DFT results

TiHf4Se10 in P-3m1, neutral Se vacancy (site 1 of 5), 45 atoms/cell | r2SCAN+D3(BJ)-ATM | theoretical gap between filled and empty levels: 0.000 eV